First-principles data

SiC (P42/mnm) by N12 => computed energy band gap 2.10 eV; vs experiment: SiC (α, P63mc): band gap = 3.0 eV (300 K)
As<sub>2</sub>HgK<sub>2</sub>Na<sub>2</sub>(11-20) surface (R-3m), 10.6 Å film by hybrid DFT (HSE06) => computed energy band gap 1.16 eV
pyroxene CaGe<sub>2</sub>O<sub>6</sub>Zn by DFT (r2SCAN) => computed energy band gap 3.29 eV
Rb3K2CuP2 (R-3m) by HISS => computed energy band gap 1.96 eV
Fe<sub>6</sub>Ge<sub>4</sub>Mg, (0001) thin film, about 13 Å thick (on the ordered crystal's own axes), with Si for the outermost Ge by DFT (r2SCAN) => computed energy band gap 0.00 eV
Pb3CdSSe3 (Cm), (010) surface, 6.3 Å film by DFT (r2SCAN) => computed energy band gap 0.68 eV
Ti2TaNi (P4/mmm) by hybrid DFT (HSE06) => computed energy band gap 0.00 eV
Si<sub>3</sub>VW<sub>4</sub>(101) surface (I4/mcm), 10.7 Å film by DFT (r2SCAN) => computed energy band gap 0.00 eV
potassium tribromide(11-20) surface (R-3m), 10.6 Å film by hybrid DFT (HSE06) => computed energy band gap 3.16 eV
Sr2Pd4As3 (I-4m2) by r²SCAN+D3(BJ)-ATM => computed energy band gap 0.00 eV
Mg3WO6 (P21/c), (010) surface, 10.6 Å film by hybrid DFT (HSE06) => computed energy band gap 4.36 eV
sodium peroxide(010) surface (Immm), 19.4 Å film by DFT (PBEsol) => computed energy band gap 1.49 eV